monoclinic Sc8As3Se4 [No. 12], S replacing Se (site 1 of 3), 25% S by DFT (LDA) => electronic density of states near the Fermi level (within about 0.4 eV) 0.491 states/eV per atom
tetragonal Ag3GeS4 [No. 121] by hybrid DFT (HSE06) => electronic density of states near the Fermi level (within about 0.4 eV) 0.501 states/eV per atom